{"formula": "CaHgTi2O6", "sg": "P42/nmc", "case": "gap: G0W0, wavelength: 633, pitch: 285, height: 316", "xc": "Meep, on r²SCAN with the gap of G₀W₀@r²SCAN", "efficiency of a flat lens's zone at 633 nm [%]": 56}
{"formula": "YZr2N3", "sg": "P-3m1", "case": "(01-13) surface", "xc": "r2SCAN meta-GGA", "surface energy [J/m²]": 1.77}
{"formula": "SrCdO2", "sg": "R-3m", "xc": "HSE06 hybrid DFT", "computed least direct gap [eV]": 3.63}
{"formula": "Sr3Mg2CdZn3Sb6", "sg": "P2/m", "xc": "r²SCAN with the gap of HSE06, with independent particles", "film's extinction coefficient k at 365 nm": 2.56, "film's refractive index n at 365 nm": 3.87}
{"formula": "ZnGa2SnN4", "sg": "P-42m", "xc": "HSE06 with spin-orbit coupling where it matters, at 300 K", "density-of-states mass of the holes in HSE06 [mₑ]": 1.65}
{"formula": "PrAu3In2", "sg": "P63/mmc", "xc": "DFT (PBEsol)", "shear modulus [GPa]": 29, "Young's modulus [GPa]": 78}
{"formula": "Gd3BiTi4O14", "sg": "P21", "xc": "r²SCAN+U", "shear modulus [GPa]": 78, "Young's modulus [GPa]": 200}
{"formula": "Mg2GaAsN4", "sg": "I-4", "case": "temperature: 300", "xc": "HSE06 hybrid DFT", "lattice thermal conductivity in its best direction at 300 K by the Boltzmann equation in HSE06 [W/(m K)]": 60.01, "mean lattice thermal conductivity with one isotope of each element at 300 K by the Boltzmann equation in HSE06 [W/(m K)]": 58.73, "share of the heat-carrying phonons' scattering that is by four-phonon collisions at 300 K by the Boltzmann equation in HSE06 [%]": 1.9, "free path beyond which half of the heat is carried at 300 K by the Boltzmann equation in HSE06 [nm]": 176.9, "lattice thermal conductivity along a at 300 K by the Boltzmann equation in HSE06 [W/(m K)]": 54.68, "lattice thermal conductivity along b at 300 K by the Boltzmann equation in HSE06 [W/(m K)]": 54.68}
{"formula": "Sr3LaAgMn2O9", "sg": "P321", "xc": "r2SCAN meta-GGA", "formation energy [eV per atom]": -2.61}
{"formula": "NaMgBi", "sg": "P4/nmm", "case": "temperature: 300", "xc": "Boltzmann equation in r²SCAN+rVV10", "mean lattice thermal conductivity at 300 K by the Boltzmann equation in r2SCAN [W/(m K)]": 2.54, "lattice thermal conductivity in its worst direction at 300 K by the Boltzmann equation in r2SCAN [W/(m K)]": 1.82, "ratio of the best direction's lattice thermal conductivity to the worst's at 300 K by the Boltzmann equation in r2SCAN": 1.60, "mean width of the phonons, as a share of their frequency, at 300 K by the Boltzmann equation in r2SCAN [%]": 3.74, "share of the lattice thermal conductivity that is tunnelling between modes at 300 K by the Boltzmann equation in r2SCAN [%]": 2.47}
{"formula": "ZnSiSe3", "sg": "I-42d", "case": "wavelength: 355, thickness: 2000, diameter: 50, bias: 3, gap: HSE06, bands: semilocal", "xc": "AMSET (on r²SCAN's bands)", "mobility of electrons in the photodiode [cm²/(V s)]": 94.7, "mobility of holes in the photodiode [cm²/(V s)]": 7.8}
{"formula": "Li2W4O8I3Br7", "sg": "P-1", "xc": "r²SCAN+rVV10", "bulk modulus [GPa]": 21}
{"formula": "TaB", "sg": "Pnma", "xc": "r2SCAN meta-GGA", "formation energy [eV per atom]": -0.88}
{"formula": "YCu3", "sg": "Pmmn", "case": "no spin", "xc": "r2SCAN meta-GGA", "volume [Å³ per atom]": 16.5}
{"formula": "CsHgBr3", "sg": "Pm-3m", "xc": "r²SCAN+rVV10", "magnetic moment [μB per atom]": 0.00}
{"formula": "4H-SiC", "sg": "P63mc", "xc": "r2SCAN meta-GGA", "formation energy [eV per atom]": -0.30, "measured": "formation enthalpy = -66.6 kJ/mol (4H)"}
{"formula": "As2Te3", "sg": "P-3m1", "xc": "r²SCAN+rVV10", "shear modulus [GPa]": 20, "Young's modulus [GPa]": 51}
{"formula": "rock-salt CdTe", "sg": "Fm-3m", "case": "(311) surface", "xc": "r²SCAN+rVV10", "surface energy [J/m²]": 0.57}
{"formula": "Na7Ca2Pd", "sg": "P4/mmm", "case": "(001) surface", "xc": "RPBE", "adsorption energy of H by RPBE [eV]": 0.14}
{"formula": "TaAlSi", "sg": "Cmcm", "xc": "DFT (PBEsol)", "density [g/cm³]": 8.61, "energy above competing phases [meV/atom]": 91, "states at Fermi level [per eV per atom]": 0.22}
{"formula": "Na3TlF6", "sg": "P31c", "xc": "r²SCAN+rVV10", "magnetic moment [μB per atom]": 0.00}
{"formula": "Y2BC2", "sg": "I4/mmm", "case": "(1 1 0) surface plane", "xc": "DFT (PBEsol)", "surface energy [J/m²]": 1.22}
{"formula": "Cu3ScSe3", "sg": "R-3", "case": "temperature: 300, bands: hse06, carriers: electrons, doping: 19", "xc": "AMSET without the carriers' screening of phonons (r²SCAN's bands fitted to HSE06's, with spin-orbit coupling)", "mobility of electrons at 300 K by AMSET [cm²/(V s)]": 29, "mobility of electrons at 300 K by AMSET along the second-best axis [cm²/(V s)]": 27, "share of polar phonons in the pure crystal's scattering of electrons at 300 K [%]": 94, "rate at which polar phonons scatter electrons in the pure crystal at 300 K [per ps]": 57.4, "mobility with 10¹⁹ electrons per cm³ at 300 K by AMSET [cm²/(V s)]": 22, "conductivity with 10¹⁹ electrons per cm³ at 300 K by AMSET [S/cm]": 36}
{"formula": "MgBe3Te4", "sg": "Pmn21", "xc": "G0W0 with spin-orbit coupling", "computed band gap [eV]": 3.38}